First-principles data

aluminum copper silver oxide (Al$_{2}$CuAgO$_{4}$) (space group P$\bar{6}$m2) / WC (remark: doubtful) / directionally averaged hole effective mass (harmonic mean): 6.980 m0
K2TeI2Br2 (space group Pmmn) / WC (remark: doubtful) / directionally averaged hole effective mass (harmonic mean): 3.961 m0
C4H8N10O8 (space group P-1), at 1.5 GPa / rVV10 (remark: doubtful) / directionally averaged hole effective mass (harmonic mean): 3.659 m0
potassium aluminum selenide (KAlSe$_{2}$) (space group I4/mcm), biaxially strained by -2.4% in the (001) plane / GGA-PBEsol / directionally averaged hole effective mass (harmonic mean): 0.746 m0 / median of the optical transition energies: 5.803 eV / strain energy: 5.779 meV per atom / mean in-plane stress σ$_{∥}$ (positive = tensile): -1.561 GPa
ordered In$_{0.8}$Al$_{0.2}$P$_{0.8}$As$_{0.2}$ (space group R3m) / WC / directionally averaged hole effective mass (harmonic mean): 0.142 m0
Na$_{3}$PSe$_{4}$ (space group Pmn2$_{1}$) / AM05 (remark: doubtful) / directionally averaged hole effective mass (harmonic mean): 2.084 m0
Cd3Be5S4Se4 (space group P3m1) / rVV10 / directionally averaged hole effective mass (harmonic mean): 0.351 m0
ZnAl$_{4}$As$_{4}$S (space group R3m) / GGA-PBEsol / directionally averaged hole effective mass (harmonic mean): 0.289 m0
C$_{10}$H$_{6}$Te$_{2}$ (space group P$\bar{1}$), biaxially strained by -2.4% in the (001) plane / r²SCAN+D3(BJ) / directionally averaged hole effective mass (harmonic mean): 1.446 m0 / strain energy: 1.249 meV per atom / mean in-plane stress σ$_{∥}$ (positive = tensile): -0.759 GPa
HfSn$_{3}$SSe$_{7}$ (space group P3m1) / MVS / directionally averaged hole effective mass (harmonic mean): 0.347 m0
C10H5ClO3 (space group P-1) / rVV10 (remark: doubtful) / directionally averaged hole effective mass (harmonic mean): 6.397 m0
ordered In$_{0.75}$Al$_{0.25}$As$_{0.5}$Sb$_{0.5}$ (space group P$\bar{4}$m2) / r²SCAN (remark: doubtful: the gap is so narrow that the bands may be inverted) / directionally averaged hole effective mass (harmonic mean): 0.062 m0
monoclinic Y$_{2}$O$_{3}$ (space group C2/m), under 10 GPa / r²SCAN (remark: doubtful) / directionally averaged hole effective mass (harmonic mean): 1.497 m0
AlAsO$_{4}$ (space group C222$_{1}$), biaxially strained by -1% in the (001) plane / HLE16 / directionally averaged hole effective mass (harmonic mean): 3.372 m0
C$_{6}$H$_{9}$N$_{3}$S$_{2}$ (space group P2$_{1}$), biaxially strained by -1.5% in the (001) plane / DFT-LDA (remark: doubtful) / directionally averaged hole effective mass (harmonic mean): 3.354 m0
C$_{6}$H$_{6}$In$_{2}$F$_{2}$S$_{4}$ (space group P$\bar{1}$), under 1 GPa / HSE06+D3 (remark: doubtful) / directionally averaged hole effective mass (harmonic mean): 3.980 m0
hafnium zirconium tin sulfide (Hf$_{2}$ZrSnS$_{8}$) (space group C2/m) / r²SCAN+D3(BJ) / directionally averaged hole effective mass (harmonic mean): 0.844 m0 / ΔE relative to the P2 configuration: 0.029 meV per atom
In2Ge2O7 (space group Fd-3m) / GGA-PBEsol / directionally averaged hole effective mass (harmonic mean): 1.817 m0
Al$_{7}$As$_{4}$Sb$_{3}$ (space group R3), ε_[0001] = +2.4%, uniaxial / rVV10 / directionally averaged hole effective mass (harmonic mean): 0.171 m0 / strain energy: 4.874 meV per atom / axial stress under uniaxial loading (tensile positive): 2.448 GPa
Ag$_{2}$SbGaTe$_{4}$ (space group C2) / HLE16 (remark: doubtful) / directionally averaged hole effective mass (harmonic mean): 0.840 m0
K$_{2}$TiBr$_{4}$I$_{2}$ (space group C2/m), under 6 GPa / GGA-PBEsol / directionally averaged hole effective mass (harmonic mean): 0.547 m0
CaSrO4 (space group C2/m), at 12 GPa / HSE (remark: doubtful: two programs disagree under PBEsol) / directionally averaged hole effective mass (harmonic mean): 2.006 m0
ZrCr2MnO8 (space group Cm) / r²SCAN (remark: doubtful: the gap is so narrow that the bands may be inverted) / directionally averaged hole effective mass (harmonic mean): 0.689 m0
Ge$_{6}$H$_{22}$N$_{2}$O$_{6}$P$_{2}$ (space group P2$_{1}$/c) / r²SCAN+D3(BJ) (remark: doubtful) / directionally averaged hole effective mass (harmonic mean): 3.683 m0